| compound | space group | case | functional | remark | result |
|---|---|---|---|---|---|
| zinc-blende GaAs | F-43m | interstitial H next to interstitial H, charge 0, atom: As with 4 Ga at 2.45 to 2.48 Å, 2.8 Å from the defect | r2SCAN meta-GGA | - | ground-state Bader charge of As -0.66 e; Δq<sub>Bader</sub>(As) relative to the pristine bulk 0.01 e |
| Ge (germanium) | - | arsenic–oxygen complex (As<sub>Ge</sub>–O<sub>i</sub>), at the measured lattice, charge +1, atom: As with 4 Ge at 2.44 to 2.50 Å and 1 O at 2.85 Å, part of the defect | r2SCAN meta-GGA | - | ground-state Bader charge of As -0.39 e |
| CuAu-I ordered InGaAs2 | P-4m2 | vacancy of As next to a vacancy of Ga, In and Ga in alternate (001) planes (the real alloy is mostly random), charge -2, atom: As with 1 Ga at 2.42 Å and 2 In at 2.59 Å, 2.3 Å from the defect | r2SCAN meta-GGA | the vacancy's electrons may be shared out unevenly | ground-state Bader charge of As -0.57 e; Δq<sub>Bader</sub>(As) relative to the pristine bulk 0.12 e |